First-principles data

Q: What does r2SCAN+rVV10 give for cubic La4As3 (I-43d, No. 220)?
A: The band centre from the Fermi level (filled shells, As 4p) is -2.73 eV.

Task: estimate the r2SCAN+rVV10 result for hexagonal Ta6O13(TeO3)2 (P63/m, No. 176).
Answer: distance to the next valence band 0.00 eV

Task: estimate the HSE06 result for LaHoS3 (P21/m) (remark: 4f levels left out).
Answer: theoretical band gap 1.49 eV

Q: What does r2SCAN give for monoclinic NaCr3V2Se8 (C2/m, No. 12)?
A: The field gradient Vzz (Na) is -0.55 ×10²¹ V/m², the field gradient's asymmetry (Na) is 0.58, the quadrupole coupling size (Na) is 1.39 MHz, the highest NQR line (Na) is 0.731 MHz, the field gradient Vzz (V) is 1.74 ×10²¹ V/m² and the field gradient's asymmetry (V) is 0.74.

Task: estimate the r2SCAN result for TiTaAlC (P-3m1).
Answer: mean Bader charge (Ti) 1.45 e, mean Bader charge (Ta) 0.98 e, mean Bader charge (Al) -0.40 e and mean Bader charge (C) -2.02 e

Q: What does r2SCAN shifted to the HSE06 gap give for monoclinic Mg2Si5N8 (Cc, No. 9)?
A: The onset of direct absorption at 1 per μm is 5.60 eV, the theoretical onset above band gap is 0.92 eV, the onset of direct absorption at 10 per μm is 6.39 eV, the direct absorption at 589 nm is 0.00 per μm and the efficiency of an ideal solar cell 0.5 μm thick by direct absorption is 0.0 %.

Q: What does r2SCAN give for orthorhombic Hf2AgN (Cmcm, No. 63)?
A: The field gradient Vzz (Ag) is 11.2 ×10²¹ V/m², the field gradient's asymmetry (Ag) is 0.08, the field gradient Vzz (N) is -0.37 ×10²¹ V/m², the field gradient's asymmetry (N) is 0.08, the quadrupole coupling size (N) is 0.183 MHz and the highest NQR line (N) is 0.141 MHz.

Task: estimate the r2SCAN result for monoclinic Ba3Pt2Sn4 (C2/m, No. 12).
Answer: interband ε2 (3 eV) 9.9 and interband ε2 (5 eV) 5.8